{"formula": "HfWN2 (11-20)", "sg": "P-6m2", "case": "d_slab = 8.8 Å", "xc": "DFT (PBE)", "surface energy [J/m2]": 2.30}
{"formula": "CuSnO2", "sg": "P4mm", "case": "sheet, 2 layers", "xc": "LDA+U", "remark": "doubtful", "density of states within about 0.2 eV of the Fermi level [states/eV per atom]": 0.295}
{"formula": "LaFeGe3 (100)", "sg": "I4mm", "case": "d_slab = 6.5 Å", "xc": "DFT (PBEsol)", "magnetic moment [μB/atom]": 0.31}
{"formula": "RuIr", "sg": "P4/mmm", "case": "(110) surface, 9.5 Å film", "xc": "DFT-LDA", "remark": "doubtful: it includes the strain energy of another functional's geometry", "surface energy [J/m2]": 3.72}
{"formula": "MgTaNbO6", "sg": "P42nm", "xc": "DFT (PBE)", "hole mass (harmonic mean over directions) [m_e]": 2.045}
{"formula": "WMoSe4", "sg": "P-6m2", "case": "Bi incorporated on the Mo sublattice (BiMo), substituted fraction x = 1/4", "xc": "PBE+D3(BJ)", "lattice constant a [Å]": 3.368, "lattice constant c [Å]": 12.65, "mean distance from the doped site to its 6 nearest neighbours [Å]": 2.760, "change in volume per atom [%]": 4.794}
{"formula": "karrooite (MgTi2O5)", "sg": "Cmcm", "case": "(001) surface, 9.9 Å film", "xc": "DFT-LDA", "ionization potential [eV]": 6.36}
{"formula": "InN", "case": "(110) film, about 11 Å thick, with Al for the outermost In", "xc": "LAK", "ionization potential [eV]": 5.49}
{"formula": "8H-ZnS", "case": "P incorporated on the S sublattice (PS) (site 4 of 4), 4.17% P substitution", "xc": "r2SCAN meta-GGA", "lattice constant a [Å]": 3.802, "lattice constant c [Å]": 25.00, "mean distance from the doped site to its 4 nearest neighbours [Å]": 2.308, "change in volume per atom [%]": 0.045}
{"formula": "WNbS2Se2", "sg": "P-6m2", "case": "neutral W interstitial (W_{i}), calculated in a cell of 24 atoms", "xc": "DFT (PBE)", "density of states within about 0.4 eV of the Fermi level [states/eV per atom]": 0.382}
{"formula": "SrLaPd4As4 (010)", "sg": "C2/m", "case": "d_slab = 4.3 Å", "xc": "PET-OMat-S (machine-learned potential)", "surface energy [J/m2]": 0.72}
{"formula": "wurtzite AlP", "sg": "P63mc", "case": "(11-20) surface, 9.7 Å film", "xc": "HSE06@PBE", "ionization potential [eV]": 6.25}
{"formula": "WMo (010)", "sg": "Cmmm", "case": "d_slab = 6.8 Å", "xc": "DFT (PBE)", "work function [eV]": 4.73}
{"formula": "SnGe2CSi8", "sg": "Cm", "xc": "DFT (PBE)", "density [g/cm³]": 3.461, "mean distance to the nearest neighbour [Å]": 2.251, "lattice constant a [Å]": 19.89, "lattice constant b [Å]": 3.797, "lattice constant c [Å]": 6.359, "β of the conventional cell [°]": 90.30}
{"formula": "Sn2Ge5Si", "sg": "P3m1", "case": "In incorporated on the Sn sublattice (InSn) (next to 1 Ge and 3 Si), 25% In substitution", "xc": "PBE+D3(BJ)", "calculated gap between filled and empty levels [eV]": 0.000}
{"formula": "Ge3Si3N8", "sg": "Pm", "case": "neutral Ge-on-Si antisite (GeSi) (site 1 of 3), calculated in a cell of 28 atoms", "xc": "DFT (PBEsol)", "mean outward shift of the defect site's first shell of neighbours [Å]": 0.075, "largest shift of a host atom [Å]": 0.082}